DFT results

We ran r²SCAN on Mn3MgC (space group P4mm, tetragonal) and found that its bulk modulus B0 is 94 GPa. We ran r²SCAN on ScZr5Al3 (space group P63/mcm) and found that its bulk modulus B0 is 101 GPa. When InAu2Sr (space group P6_3/mmc, hexagonal) is calculated with r²SCAN, the bulk modulus B0 is 48 GPa. When Zn2Ni3Ba (space group P6/mmm, hexagonal) is calculated with r²SCAN, the bulk modulus B0 is 95 GPa. We ran r²SCAN on PtSrAsO6 (space group P312, trigonal) and found that its bulk modulus B0 is 116 GPa. We ran r2SCAN+rVV10 on Ag3Dy2CsTe5 (space group Cmcm, orthorhombic) and found that its bulk modulus B0 is 39 GPa. When Fe3MnSi8 (space group P4/mmm, tetragonal) is calculated with r²SCAN, the bulk modulus B0 is 191 GPa. When Sn2NiLa (space group Cmcm, orthorhombic) is calculated with r²SCAN, the bulk modulus B0 is 83 GPa. When Ca2Mn2O5 (space group Pbam) is calculated with r2SCAN+U, the bulk modulus B0 is 122 GPa. When Y4Ga5Si2 (space group P2/m) is calculated with r²SCAN, the bulk modulus B0 is 80 GPa. We ran r²SCAN on Ca2BiRhO6 (space group P21/c) and found that its bulk modulus B0 is 148 GPa. When NiMg4Sr (space group Pmma, orthorhombic) is calculated with r²SCAN, the bulk modulus B0 is 36 GPa. We ran r²SCAN on Ti (space group P63/mmc) and found that its bulk modulus B0 is 108 GPa. Measurements on Ti (hcp, P63/mmc) find a bulk modulus of 110 GPa. When RbBiO2 (space group C2/c) is calculated with r²SCAN, the bulk modulus B0 is 28 GPa. When Sn2Ga2Sr (space group I4/mmm, tetragonal) is calculated with r²SCAN, the bulk modulus B0 is 50 GPa. We ran r²SCAN on ZnNaAs (space group P4/nmm, tetragonal) and found that its bulk modulus B0 is 44 GPa. When Ga4Ru5Mo (space group P4/mmm, tetragonal) is calculated with r²SCAN, the bulk modulus B0 is 237 GPa. We ran r²SCAN on TbO2H2Cl (space group P2_1/m, monoclinic) and found that its bulk modulus B0 is 51 GPa. We ran r²SCAN on HfZrTi2P2 (space group I4mm) and found that its bulk modulus B0 is 162 GPa. We ran r²SCAN on AgPt2W (space group P4/mmm, tetragonal) and found that its bulk modulus B0 is 211 GPa. We ran r²SCAN on In2Pd2La (space group P2_1/m, monoclinic) and found that its bulk modulus B0 is 90 GPa. When Sr3CrTa2O9 (space group P-3m1) is calculated with r2SCAN+U, the bulk modulus B0 is 186 GPa. We ran r²SCAN on ZrSc3Ag3S8 (space group R-3m, rhombohedral) and found that its bulk modulus B0 is 66 GPa. We ran r²SCAN on FeTm3Si3 (space group C2/m, monoclinic) and found that its bulk modulus B0 is 100 GPa.